First-principles data

compound; space group; case; functional; remark; result
orthorhombic ZrCoP; Pnma; p-type transport; r2SCAN + SOC; The undoped crystal's own electrons and holes change the coefficient by 10 μV/K or more up to 10²¹ per cm³ at 300 K, up to 10²¹ at 600 K and up to 10²¹ at 900 K, and the second set's often at heavier doping and lower temperature too. Those values, of which some even have their sign reversed, hang on the overlap, and on giving electrons and holes the same relaxation time. r2SCAN can close a real gap. HSE06 gives these bands no gap; "Seebeck coefficient at 600 K (doping 1e+18 per cm³) -24 μV/K; Seebeck coefficient at 600 K (doping 1e+19 per cm³) -24 μV/K; Seebeck coefficient at 600 K (doping 1e+20 per cm³) -18 μV/K; Seebeck coefficient at 600 K (doping 1e+21 per cm³) 33 μV/K"
CaSc2O4; Pnma; holes; r2SCAN + SOC; -; "Seebeck coefficient at 600 K (doping 1e+18 per cm³) 734 μV/K; Seebeck coefficient at 600 K (doping 1e+19 per cm³) 536 μV/K; Seebeck coefficient at 600 K (doping 1e+20 per cm³) 340 μV/K; Seebeck coefficient at 600 K (doping 1e+21 per cm³) 162 μV/K"
beta-LiAl; Fd3̄m; p-type transport; r2SCAN + SOC; The undoped crystal's own electrons and holes change the coefficient by 10 μV/K or more up to 10²⁰ per cm³ at 300 K, up to 10²¹ at 600 K and up to 10²¹ at 900 K, and the second set's often at heavier doping and lower temperature too. Those values, of which some even have their sign reversed, hang on the overlap, and on giving electrons and holes the same relaxation time. r2SCAN can close a real gap. HSE06 gives these bands no gap; "Seebeck coefficient at 600 K (doping 1e+18 per cm³) -24 μV/K; Seebeck coefficient at 600 K (doping 1e+19 per cm³) -23 μV/K; Seebeck coefficient at 600 K (doping 1e+20 per cm³) -20 μV/K; Seebeck coefficient at 600 K (doping 1e+21 per cm³) 20 μV/K"
Cs2Te5; Cmcm; holes; r2SCAN + SOC; The undoped crystal's own electrons and holes change the coefficient by 10 μV/K or more up to 10¹⁸ per cm³ at 600 K and up to 10¹⁹ at 900 K, and the second set's often at heavier doping and lower temperature too. Those values, of which some even have their sign reversed, hang on the gap, and on giving electrons and holes the same relaxation time. r2SCAN usually makes a gap too narrow. HSE06 gives these bands a gap of 0.83 eV; "Seebeck coefficient at 600 K (doping 1e+18 per cm³) 325 μV/K; Seebeck coefficient at 600 K (doping 1e+19 per cm³) 324 μV/K; Seebeck coefficient at 600 K (doping 1e+20 per cm³) 163 μV/K; Seebeck coefficient at 600 K (doping 1e+21 per cm³) 83 μV/K"
tetragonal CdP₂; I4₁22; electron carriers; HSE06 + SOC; -; "Seebeck coefficient at 600 K (doping 1e+18 per cm³) -492 μV/K; Seebeck coefficient at 600 K (doping 1e+19 per cm³) -296 μV/K; Seebeck coefficient at 600 K (doping 1e+20 per cm³) -125 μV/K"
tetragonal Li₆Si₂O₇; P4̄2₁m; electron carriers; HSE06 + SOC; -; "Seebeck coefficient at 600 K (doping 1e+18 per cm³) -527 μV/K; Seebeck coefficient at 600 K (doping 1e+19 per cm³) -330 μV/K; Seebeck coefficient at 600 K (doping 1e+20 per cm³) -149 μV/K; Seebeck coefficient at 600 K (doping 1e+21 per cm³) -45 μV/K"
beta-SeO₂; -; p-type transport; r2SCAN + SOC; -; "Seebeck coefficient at 600 K (doping 1e+18 per cm³) 735 μV/K; Seebeck coefficient at 600 K (doping 1e+19 per cm³) 536 μV/K; Seebeck coefficient at 600 K (doping 1e+20 per cm³) 341 μV/K; Seebeck coefficient at 600 K (doping 1e+21 per cm³) 166 μV/K"
Ba2TeSe; R-3m; electrons; HSE06 + SOC; -; "Seebeck coefficient at 600 K (doping 1e+18 per cm³) -580 μV/K; Seebeck coefficient at 600 K (doping 1e+19 per cm³) -382 μV/K; Seebeck coefficient at 600 K (doping 1e+20 per cm³) -194 μV/K; Seebeck coefficient at 600 K (doping 1e+21 per cm³) -60 μV/K"
orthorhombic MgZnTe₂; Pmn2₁; p-type transport; HSE06 + SOC; -; "Seebeck coefficient at 600 K (doping 1e+18 per cm³) 589 μV/K; Seebeck coefficient at 600 K (doping 1e+19 per cm³) 392 μV/K; Seebeck coefficient at 600 K (doping 1e+20 per cm³) 205 μV/K; Seebeck coefficient at 600 K (doping 1e+21 per cm³) 64 μV/K"
LaTa7O19; P-6c2; electrons; HSE06 + SOC; -; "Seebeck coefficient at 600 K (doping 1e+18 per cm³) -679 μV/K; Seebeck coefficient at 600 K (doping 1e+19 per cm³) -481 μV/K; Seebeck coefficient at 600 K (doping 1e+20 per cm³) -285 μV/K; Seebeck coefficient at 600 K (doping 1e+21 per cm³) -103 μV/K"
KNaS; Pnma; holes; HSE06 + SOC; -; "Seebeck coefficient at 600 K (doping 1e+18 per cm³) 766 μV/K; Seebeck coefficient at 600 K (doping 1e+19 per cm³) 568 μV/K; Seebeck coefficient at 600 K (doping 1e+20 per cm³) 371 μV/K; Seebeck coefficient at 600 K (doping 1e+21 per cm³) 188 μV/K"
K2UGeO6; P42/m; holes; HSE06 + SOC; The holes are so heavy that they may hop rather than move in bands, which the calculation assumes; "Seebeck coefficient at 600 K (doping 1e+18 per cm³) 753 μV/K; Seebeck coefficient at 600 K (doping 1e+19 per cm³) 555 μV/K; Seebeck coefficient at 600 K (doping 1e+20 per cm³) 357 μV/K; Seebeck coefficient at 600 K (doping 1e+21 per cm³) 164 μV/K"
monoclinic Ba₃Cd₂Sb₄; C2/m; electron carriers; HSE06 + SOC; -; "Seebeck coefficient at 600 K (doping 1e+18 per cm³) -15 μV/K; Seebeck coefficient at 600 K (doping 1e+19 per cm³) -19 μV/K; Seebeck coefficient at 600 K (doping 1e+20 per cm³) -48 μV/K; Seebeck coefficient at 600 K (doping 1e+21 per cm³) -18 μV/K"
tetragonal ThNI; P4/nmm; electron carriers; r2SCAN + SOC; -; "Seebeck coefficient at 600 K (doping 1e+18 per cm³) -581 μV/K; Seebeck coefficient at 600 K (doping 1e+19 per cm³) -383 μV/K; Seebeck coefficient at 600 K (doping 1e+20 per cm³) -190 μV/K; Seebeck coefficient at 600 K (doping 1e+21 per cm³) -62 μV/K"
monoclinic IrSbS₄; C2/m; electron carriers; r2SCAN + SOC; The undoped crystal's own electrons and holes change the coefficient by 10 μV/K or more up to 10¹⁸ per cm³ at 900 K, and the second set's often at heavier doping and lower temperature too. Those values hang on the gap, and on giving electrons and holes the same relaxation time. r2SCAN usually makes a gap too narrow. HSE06 gives these bands a gap of 1.78 eV; "Seebeck coefficient at 600 K (doping 1e+18 per cm³) -680 μV/K; Seebeck coefficient at 600 K (doping 1e+19 per cm³) -483 μV/K; Seebeck coefficient at 600 K (doping 1e+20 per cm³) -297 μV/K; Seebeck coefficient at 600 K (doping 1e+21 per cm³) -143 μV/K"
triclinic C₂H₅KN₃O₄PS; P1̄; p-type transport; HSE06 + SOC; The holes are so heavy that they may hop rather than move in bands, which the calculation assumes; "Seebeck coefficient at 600 K (doping 1e+18 per cm³) 800 μV/K; Seebeck coefficient at 600 K (doping 1e+19 per cm³) 602 μV/K; Seebeck coefficient at 600 K (doping 1e+20 per cm³) 403 μV/K; Seebeck coefficient at 600 K (doping 1e+21 per cm³) 201 μV/K"